Simulation summary

Within r2SCAN + Landauer transport, the Σ11 (113)[1-10] symmetric tilt grain boundary in bcc Nb (remark: this method missed its lab check) is found to have a specific resistance of 0.605 fΩ m², a 1 − T̄ (T̄ = mean electron transmission probability) of 53.5 % and an area-normalised Landauer conductance, G/A of 0.8853 ×10¹⁵ S/m².
the Al-terminated θ-CuAl₂(110)/Al₂-terminated θ-CuAl₂(110) interface with 8.2 × 10¹⁴ O atoms/cm² (listed from the bottom up, close-packed rows parallel) was studied in r2SCAN + Landauer transport (remark: this method missed its lab check on sharp joins of pure metals; an idealized interface), where its specific resistance equals 1.07 fΩ m², its 1 − T̄ (T̄ = mean electron transmission probability) equals 49.0 % and its area-normalised Landauer conductance, G/A equals 0.4568 ×10¹⁵ S/m².